Calculations on the (001) surface of tetragonal TiPd<sub>4</sub> (space group I4/m, tetragonal) (film thickness 7.7 Å) with HSE06 yield a density of states within about 0.2 eV of the Fermi level of 0.485 states/eV per atom.

Calculations on the (11-20) surface of trigonal HfZrCTe (space group P-3m1, trigonal) (film thickness 5.2 Å) with PBEsol yield a density of states within about 0.2 eV of the Fermi level of 0.615 states/eV per atom.

Calculations on the (110) surface of cubic HfZrRuRh (space group F-43m, cubic) (film thickness 9.1 Å) with HSE06 yield a density of states within about 0.2 eV of the Fermi level of 0.380 states/eV per atom.

With WC, we obtain for a (100) surface slab of In<sub>8</sub>Al (film thickness ~10 Å) a density of states within about 0.2 eV of the Fermi level of 0.478 states/eV per atom.